Calculated properties

1. the aqueous cleavage of the Si-O bond of Si(OH)2F-OH by HF2⁻, 3 further explicit waters, etchant at 1 mol/L, associative path: ωB97M-V/C-PCM//B3LYP-D4 (remark: this method missed its lab check) overall free-energy barrier ΔG‡ (25 °C, largest climb from the reactants or any earlier minimum) 32.5 kJ mol⁻¹, log10 k (Eyring, per bond, k in s⁻¹, 25 °C, 1 M etchant) 7.1
2. H$_{3}$PO$_{4}$-promoted aqueous hydrolysis of the Si-Si bond of SiH(SiH$_{3}$)$_{2}$-SiH$_{3}$ (Si cluster model), associative pathway, 3 additional explicit waters, etchant concentration 1 mol/L: ωB97M-V/C-PCM//B3LYP-D4 (remark: this method missed its lab check) overall free-energy barrier ΔG‡ (25 °C, largest climb from the reactants or any earlier minimum) 171.3 kJ mol⁻¹, log10 k (Eyring, per bond, k in s⁻¹, 25 °C, 1 M etchant) -17.2
3. Si–N bond-breaking reaction between H$_{3}$PO$_{4}$ and SiF$_{3}$-N(SiH$_{3}$)$_{2}$ (silicon nitride in the cluster approximation) under aqueous conditions, associative pathway, 3 additional explicit waters, etchant concentration 1 mol/L: r²SCAN-D4/SMD//B3LYP-D4 (remark: this method missed its lab check; ωB97M-V's Si-N barriers are far below those from measured etch rates) overall free-energy barrier ΔG‡ (25 °C, largest climb from the reactants or any earlier minimum) 32.6 kJ mol⁻¹, log10 k (Eyring, per bond, k in s⁻¹, 25 °C, 1 M etchant) 7.1
4. Si-O hydrolysis of Si(NH$_{2}$)$_{2}$(OH)-OSiH$_{3}$ (SiON cluster model) by H2O(l), competing associative path, not the lowest found, 3 extra explicit waters, pure water: r²SCAN-D4/SMD//B3LYP-D4 (remark: this method missed its lab check) overall free-energy barrier ΔG‡ (25 °C, largest climb from the reactants or any earlier minimum) 67.6 kJ mol⁻¹
5. OH⁻-mediated Si–Ge bond scission in the SiGe model cluster Si(GeH$_{3}$)F$_{2}$-GeH$_{3}$ in water, plus 3 explicit H2O, etchant conc. 1 M, proceeding associatively on a path other than the lowest found: PBE0-D3(BJ)/SMD//B3LYP-D4 (remark: this method missed its lab check; rough, as a constrained structure stands in for a saddle; ωB97M-V's barriers for Ge and SiGe are far above those from measured etch rates) overall free-energy barrier ΔG‡ (25 °C, largest climb from the reactants or any earlier minimum) 45.2 kJ mol⁻¹
6. Ge–N bond cleavage in Ge(OH)$_{3}$-NH$_{2}$ (a cluster model of an oxidized germanium nitride surface) by HF in aqueous solution, associative pathway, 3 additional explicit waters, etchant concentration 1 mol/L: LC-ωPBE-D3(BJ)/SMD//B3LYP-D4 (remark: this method missed its lab check; a structure keeps a stray imaginary mode) overall free-energy barrier ΔG‡ (25 °C, largest climb from the reactants or any earlier minimum) 37.8 kJ mol⁻¹, log10 k (Eyring, per bond, k in s⁻¹, 25 °C, 1 M etchant) 6.2
7. aqueous cleavage of the Si-H bond of Si-H on the dimer of a nine-atom cage cut from Si(100) and capped with H (a cluster model of silicon) by HF2⁻, associative pathway, 3 additional explicit waters, etchant concentration 1 mol/L: PBE0-D3(BJ)/SMD//B3LYP-D4 (remark: this method missed its lab check) overall free-energy barrier ΔG‡ (25 °C, largest climb from the reactants or any earlier minimum) 107.9 kJ mol⁻¹, log10 k (Eyring, per bond, k in s⁻¹, 25 °C, 1 M etchant) -6.1
8. the aqueous oxidation of the Si-H bond of Si(SiH3)3-H (a cluster model of silicon) by H2O2, 3 further explicit waters, etchant at 1 mol/L, multistep oxidation: DLPNO-CCSD(T)/CBS//B3LYP-D4 plus ωB97M-V/SMD solvation (remark: this method missed its lab check) overall free-energy barrier ΔG‡ (25 °C, largest climb from the reactants or any earlier minimum) 156.3 kJ mol⁻¹, log10 k (Eyring, per bond, k in s⁻¹, 25 °C, 1 M etchant) -14.6
9. the aqueous cleavage of the Si-N bond of Si(SiH3)(NH2)2-NHSiH3 (a cluster model of silicon-rich nitride) by water (helped by H3PO4), 3 further explicit waters, etchant at 1 mol/L, an alternative to the lowest path found, associative path: r²SCAN-D4/SMD//B3LYP-D4 (remark: this method missed its lab check; ωB97M-V's Si-N barriers are far below those from measured etch rates) overall free-energy barrier ΔG‡ (25 °C, largest climb from the reactants or any earlier minimum) 61.5 kJ mol⁻¹
10. H$_{2}$PO$_{4}$⁻-mediated Si–O bond scission in the SiO$_{2}$ model cluster Si(OH)$_{3}$-OSi(OH)$_{3}$ in water, associative pathway, 3 additional explicit waters, etchant concentration 1 mol/L: ωB97M-V/C-PCM//B3LYP-D4 (remark: this method missed its lab check) overall free-energy barrier ΔG‡ (25 °C, largest climb from the reactants or any earlier minimum) 67.9 kJ mol⁻¹, log10 k (Eyring, per bond, k in s⁻¹, 25 °C, 1 M etchant) 0.9
11. aqueous cleavage of the P-O bond of [PH(O)2-OCH2CH3]⁻ by OH⁻, associative pathway, 3 additional explicit waters, etchant concentration 1 mol/L: LC-ωPBE-D3(BJ)/SMD//B3LYP-D4 (remark: this method missed its lab check; continuum solvation is poor at so high a charge) overall free-energy barrier ΔG‡ (25 °C, largest climb from the reactants or any earlier minimum) 125.5 kJ mol⁻¹, log10 k (Eyring, per bond, k in s⁻¹, 25 °C, 1 M etchant) -9.2
12. HF$_{2}$⁻-mediated Si–Sn bond scission in the SiGeSn model cluster SiF$_{3}$-SnH$_{3}$ in water, associative pathway, 3 additional explicit waters, etchant concentration 1 mol/L: ωB97M-V/C-PCM//B3LYP-D4 (remark: this method missed its lab check; rough, as its top isn't a saddle) overall free-energy barrier ΔG‡ (25 °C, largest climb from the reactants or any earlier minimum) 30.0 kJ mol⁻¹, log10 k (Eyring, per bond, k in s⁻¹, 25 °C, 1 M etchant) 7.5
13. aqueous cleavage of the Si-O bond of C6H18O3Si3 (SMILES C[Si]1(C)O[Si](C)(C)[O:2][Si:1](C)(C)O1, between its mapped atoms) by OH⁻, associative pathway, 3 additional explicit waters, etchant concentration 1 mol/L: r²SCAN-D4/SMD//B3LYP-D4 (remark: this method missed its lab check) overall free-energy barrier ΔG‡ (25 °C, largest climb from the reactants or any earlier minimum) 67.7 kJ mol⁻¹, log10 k (Eyring, per bond, k in s⁻¹, 25 °C, 1 M etchant) 0.9
14. the aqueous cleavage of the Si-H bond of SiHF2-H by OH⁻, 3 further explicit waters, etchant at 1 mol/L, associative path: ωB97M-V/C-PCM//B3LYP-D4 (remark: this method missed its lab check; another path, with a much lower barrier, may be taken instead) overall free-energy barrier ΔG‡ (25 °C, largest climb from the reactants or any earlier minimum) 76.3 kJ mol⁻¹, log10 k (Eyring, per bond, k in s⁻¹, 25 °C, 1 M etchant) -0.6
15. aqueous cleavage of the Si-Si bond of SiH(OH)-SiH2 in the ring SiH(OH)(SiH2)3 (a cluster model of amorphous silicon) by OH⁻, 3 extra explicit H2O, [etchant] = 1 M, direct, adduct-free alternative to the lowest pathway found: DLPNO-CCSD(T)/CBS//B3LYP-D4 plus ωB97M-V/SMD solvation (remark: this method missed its lab check) overall free-energy barrier ΔG‡ (25 °C, largest climb from the reactants or any earlier minimum) 70.9 kJ mol⁻¹
16. aqueous hydrolysis of the Si–O bond in the Al silicate model cluster Si(OH)$_{3}$-OAl(OH)$_{2}$(H$_{2}$O) with the assistance of H$_{3}$PO$_{4}$, associative pathway, 3 additional explicit waters, etchant concentration 1 mol/L: r²SCAN-D4/SMD//B3LYP-D4 (remark: this method missed its lab check; the metal has fewer neighbors than in many solids, so may react far more easily than its film; the metal may hold too few waters; forms with a further bridge, which can be much lower, were left out) overall free-energy barrier ΔG‡ (25 °C, largest climb from the reactants or any earlier minimum) 76.3 kJ mol⁻¹, log10 k (Eyring, per bond, k in s⁻¹, 25 °C, 1 M etchant) -0.6
17. cleavage of the Si–O bond of the borosilicate glass model cluster SiF$_{3}$-OB(OH)$_{3}$⁻ by aqueous HF, associative pathway, 3 additional explicit waters, etchant concentration 1 mol/L: PBE0-D3(BJ)/SMD//B3LYP-D4 (remark: this method missed its lab check) overall free-energy barrier ΔG‡ (25 °C, largest climb from the reactants or any earlier minimum) 28.1 kJ mol⁻¹, log10 k (Eyring, per bond, k in s⁻¹, 25 °C, 1 M etchant) 7.9
18. aqueous GeH(GeH$_{3}$)(OH)–H + H2O reaction (Ge–H cleavage, germanium cluster model), +3 explicit H2O, pure H2O, direct, no adduct: ωB97M-V/SMD//B3LYP-D4 (remark: this method missed its lab check; ωB97M-V's barriers for Ge and SiGe are far above those from measured etch rates) overall free-energy barrier ΔG‡ (25 °C, largest climb from the reactants or any earlier minimum) 163.2 kJ mol⁻¹, log10(k$_{Eyring}$/s⁻¹) per bond at 25 °C in pure water -15.8
19. oxidation of the Si-Si bond in the silicon cluster model SiH(SiH$_{3}$)$_{2}$-SiH$_{3}$ by aqueous H$_{2}$O$_{2}$/HF, nonconcerted oxidation, 3 additional explicit H₂O, 1 M preformed etchant complex: LC-ωPBE-D3(BJ)/SMD//B3LYP-D4 (remark: this method missed its lab check) overall free-energy barrier ΔG‡ (25 °C, largest climb from the reactants or any earlier minimum) 141.6 kJ mol⁻¹, log10 of the per-bond transition state theory rate in s⁻¹ at 25 °C with 1 M preformed etchant complex -12.0
20. the aqueous cleavage of the Si-N bond of Si(NHSiH3)(OH)2-NHSiH3 (a cluster model of silicon nitride) by HF with H3O⁺, 3 further explicit waters, etchant at 1 mol/L, its parts already together, an alternative to the lowest path found, associative path: LC-ωPBE-D3(BJ)/SMD//B3LYP-D4 (remark: this method missed its lab check; rough, as a constrained structure stands in for a saddle; ωB97M-V's Si-N barriers are far below those from measured etch rates) overall free-energy barrier ΔG‡ (25 °C, largest climb from the reactants or any earlier minimum) 41.3 kJ mol⁻¹
21. Ga-As bond oxidation by H$_{2}$O$_{2}$ + H$_{3}$O⁺ (aqueous, Ga(OH)$_{2}$(H$_{2}$O)-AsH$_{2}$ cluster as a model for GaAs), nonconcerted oxidation, 3 additional explicit H₂O, 1 M preformed etchant complex: r²SCAN-D4/SMD//B3LYP-D4 (remark: this method missed its lab check; B3LYP-D4 and ωB97M-V disagree, so the saddle may be misplaced; the metal has fewer neighbors than in many solids, so may react far more easily than its film; the metal may hold too few waters; ωB97M-V's barriers on metals are below measured ones) overall free-energy barrier ΔG‡ (25 °C, largest climb from the reactants or any earlier minimum) 62.7 kJ mol⁻¹, log10 of the per-bond transition state theory rate in s⁻¹ at 25 °C with 1 M preformed etchant complex 1.8
22. reaction of PO(OH)$_{2}$-OSi(OH)$_{3}$ (phosphosilicate glass model cluster) with HF in water to break the P–O bond, associative pathway, 3 additional explicit waters, etchant concentration 1 mol/L: PBE0-D3(BJ)/SMD//B3LYP-D4 (remark: this method missed its lab check) overall free-energy barrier ΔG‡ (25 °C, largest climb from the reactants or any earlier minimum) 113.0 kJ mol⁻¹, log10 k (Eyring, per bond, k in s⁻¹, 25 °C, 1 M etchant) -7.0
23. Ge–Si bond oxidation by peracetic acid in water (Ge(SiH$_{3}$)$_{2}$F–SiH$_{3}$ cluster model of SiGe), stepwise oxidation mechanism, 3 additional explicit waters, etchant concentration 1 mol/L: LC-ωPBE-D3(BJ)/SMD//B3LYP-D4 (remark: this method missed its lab check; ωB97M-V's barriers for Ge and SiGe are far above those from measured etch rates) overall free-energy barrier ΔG‡ (25 °C, largest climb from the reactants or any earlier minimum) 103.6 kJ mol⁻¹, log10 k (Eyring, per bond, k in s⁻¹, 25 °C, 1 M etchant) -5.4
24. the aqueous cleavage of the Ge-N bond of Ge(OH)3-NH2 (a cluster model of the oxidised surface of a nitride of Ge) by H3PO4, 3 further explicit waters, etchant at 1 mol/L, associative path: LC-ωPBE-D3(BJ)/SMD//B3LYP-D4 (remark: this method missed its lab check) overall free-energy barrier ΔG‡ (25 °C, largest climb from the reactants or any earlier minimum) 45.5 kJ mol⁻¹, log10 k (Eyring, per bond, k in s⁻¹, 25 °C, 1 M etchant) 4.8